Calculations on a Si dangling bond (backed by two N and one O) near the interface of Si4O5N2 on Si(001) (1.9 Å into the amorphous Si4O5N2 from interface 1, total charge 0, reaction: Si-H + H2S → Si-SH + H2) with r2SCAN+rVV10 (remark: one path at one site in one model; an end point may not be fully relaxed; the products have a lower arrangement; not checked against measurements) yield an energy of the reaction end point, taking the isolated charge-neutral passivated site plus H2S(g) as zero of -0.17 eV.